[r2SCAN on r2SCAN+rVV10 geometries] a-Al2O3 with OH coverage of 7.2 nm⁻², O atom (bonded to H and C; donating an H bond to O) of intact adsorbed HCOOH, coverage 0.90 per nm² (remark: one small patch, and a learned potential made the glass; the surface is metastable, as it has a lower form; at best metastable, as a reacted form is lower; less sure, as electrons probably drifted into a level that the hole pulls down): Bader atomic charge q(O) in the core-hole final state, hole charge counted = -0.71 e, change in adsorbate Bader electron population from the ground state to the core-hole state (overestimates electron transfer) = 0.16
[r²SCAN] low quartz (silicon(IV) oxide), complex of magnesium substituting for silicon and tin substituting for silicon, charge -2: net atomic charge from Bader analysis for one O atom 3.3 Å from the center of the defect = -1.48 e, net atomic charge from Bader analysis for one Si atom 3.4 Å from the center of the defect = 3.21 e, net atomic charge from Bader analysis for one Si atom 3.6 Å from the center of the defect = 3.22 e, net atomic charge from Bader analysis for one Si atom 3.7 Å from the center of the defect = 3.20 e, net atomic charge from Bader analysis for one Si atom 3.9 Å from the center of the defect = 3.20 e, net atomic charge from Bader analysis for one Si atom 4.1 Å from the center of the defect = 3.22 e
[r2SCAN on r2SCAN+rVV10 geometries] Si-terminated (0001) surface of 4H-SiC with one hydrogen atom adsorbed on each terminal Si, O atom (in OH; bonded to H, and to Si of the surface; donating an H bond to O) of reacted H2O2 (split into OH (with H from the slab, on Si) and H2O (with no bond to the surface)), coverage 1.02 per nm² (remark: other products may be lower): ground-state partial charge on O from Bader analysis = -1.51 e, Bader atomic charge q(O) in the core-hole final state, hole charge counted = -0.88 e, change in adsorbate Bader electron population from the ground state to the core-hole state (overestimates electron transfer) = 0.20
[r2SCAN on r2SCAN+rVV10 geometries] amorphous InGaZnO4 with 6.9 OH per nm², surface O atom (bonded to Zn and Ga, and to Ta of the adsorbate; 0.2 Å below the adsorbate-free surface's top heavy atom) beside reacted Ta(NMe2)5 (turned into C10H31N5Ta (with H from the slab, on Ga and O)), coverage 0.86 per nm² (remark: one small patch, and a learned potential made the glass; the surface is metastable, as it has a lower form; other products may be lower): ground-state partial charge on O from Bader analysis = -1.25 e, Bader atomic charge q(O) in the core-hole final state, hole charge counted = -0.79 e
[r2SCAN on r2SCAN+rVV10 geometries] hydroxylated (-111) facet of m-HfO2 bearing 2.3 terminal and 2.3 bridging OH groups plus 2.3 adsorbed H2O per nm², surface O atom (bonded to 3 Hf; 1.7 Å below the surface's top heavy atom; one of 6 alike): ground-state partial charge on O from Bader analysis = -1.34 e, Bader atomic charge q(O) in the core-hole final state, hole charge counted = -0.81 e, range of initial-state O 1s core-level shifts among like atoms (max − min) = 0.24 eV
[r2SCAN on r2SCAN+rVV10 geometries] (0001)-oriented wurtzite-phase ZnO, surface-hydroxylated to 5.6 bridging OH groups/nm², O atom (in C2H3O2; bonded to C, and to Zn of the surface; one of 2 alike) of reacted acetic acid (split into C2H3O2 (on Zn) and H (on O)), coverage 0.92 per nm² (remark: the slab has an unscreened polarization field; other products may be lower): ground-state partial charge on O from Bader analysis = -1.26 e, Bader atomic charge q(O) in the core-hole final state, hole charge counted = -0.73 e, change in adsorbate Bader electron population from the ground state to the core-hole state (overestimates electron transfer) = 0.19, range of initial-state O 1s core-level shifts among like atoms (max − min) = 0.18 eV
[r²SCAN] sinoite (disilicon dinitride oxide), titanium substituting for silicon, charge 0, atom: O with 1 Si at 1.62 Å and 1 Ti at 1.80 Å, 1.8 Å from the defect: ground-state q_Bader(O) = -1.40 e, Bader charge difference Δq of O (defective minus pristine crystal) = 0.24 e
[r²SCAN] cubic red copper oxide (Cu2O) (Pn-3m), hydrogen interstitial, charge +1, atom: O with 1 H at 0.99 Å and 3 Cu at 1.89 to 1.90 Å, 1.0 Å from the defect: ground-state q_Bader(O) = -1.23 e, Bader charge difference Δq of O (defective minus pristine crystal) = -0.13 e
[r2SCAN on r2SCAN+rVV10 geometries] pristine CoSi2(111) terminated by a complete Si–Co–Si triple layer, O atom (bonded to 2 Si of the surface) of reacted N2O (split into N2 (on Co) and O (on Si)), coverage 0.91 per nm² (remark: other products may be lower): ground-state partial charge on O from Bader analysis = -1.62 e, Bader atomic charge q(O) in the core-hole final state, hole charge counted = -1.03 e, change in adsorbate Bader electron population from the ground state to the core-hole state (overestimates electron transfer) = 0.41
[r²SCAN] W(110)/m-HfO2(010)/W(110) (+5.6 O/nm²), added O atom (bonded to 1 Hf at 2.00 Å and 2 W at 2.03 to 2.09 Å; 1.5 Å into the monoclinic HfO2(010) from the electrode's outer plane) at interstitial O (1.5 Å into the monoclinic HfO2(010) from the electrode's outer plane) in a stack (remark: one small model of the interface): Bader partial charge q of oxygen (ground state) = -1.22 e, core-hole-induced increase in on-site electron occupation for bands within about 1 eV of E_F = -0.06
[r²SCAN] bixbyite diindium trioxide (Ia-3), complex of nitrogen substituting for oxygen and a hydrogen interstitial, charge 0, atom: O with 4 In at 2.11 to 2.28 Å, 2.8 Å from the defect: ground-state q_Bader(O) = -1.29 e, Bader charge difference Δq of O (defective minus pristine crystal) = 0.00 e
[r²SCAN] β-Ga2O3 (C2/m), vacancy of Ga, charge -3, on the Ga site with 4 O at 1.84 to 1.87 Å, atom: O with 3 Ga at 1.89 to 1.94 Å, 2.0 Å from the defect: ground-state q_Bader(O) = -1.27 e, Bader charge difference Δq of O (defective minus pristine crystal) = 0.04 e
[r²SCAN] rutile titanium(IV) oxide (P42/mnm), complex of fluorine substituting for oxygen and fluorine substituting for oxygen, charge +2: mean Bader charge on 2 O atoms at 2.2 Å from the defect centre = -1.16 e, mean Bader charge on 2 Ti atoms at 2.4 Å from the defect centre = 2.34 e, mean Bader charge on 4 Ti atoms at 2.9 Å from the defect centre = 2.34 e, mean Bader charge on 2 O atoms at 3.3 Å from the defect centre = -1.18 e, mean Bader charge on 4 O atoms at 3.6 Å from the defect centre = -1.16 e, mean Bader charge on 2 O atoms at 4.0 Å from the defect centre = -1.16 e
[r²SCAN] ZB gallium monoarsenide, complex of nitrogen substituting for arsenic and oxygen substituting for arsenic, charge +1, atom: O with 3 Ga at 2.01 to 2.02 Å, part of the defect: ground-state q_Bader(O) = -1.17 e
[r2SCAN on r2SCAN+rVV10 geometries] bare β-Si3N4(0001), O atom (in C2H3O; bonded to C, and to Si of the surface) of reacted acetic acid (split into C2H3O (on N and Si) and OH (on Si)), coverage 0.67 per nm² (remark: the surface is metastable, as it has a lower form; other products may be lower; less sure, as electrons probably drifted into a level that the hole pulls down): Bader atomic charge q(O) in the core-hole final state, hole charge counted = -0.80 e, change in adsorbate Bader electron population from the ground state to the core-hole state (overestimates electron transfer) = 0.44
[r2SCAN on r2SCAN+rVV10 geometries] Ir(111) with a quarter monolayer of O adsorbed at fcc hollows in a (2×2) pattern, O atom (bonded to C; O-C 1.17 Å) of intact adsorbed CoCp(CO)2, coverage 0.98 per nm² (remark: partly dissociated, with a bond stretched by over 18%; at best metastable, as a reacted form is lower; a bond of the surface opens): ground-state partial charge on O from Bader analysis = -1.13 e, Bader atomic charge q(O) in the core-hole final state, hole charge counted = -0.73 e, change in adsorbate Bader electron population from the ground state to the core-hole state (overestimates electron transfer) = 0.86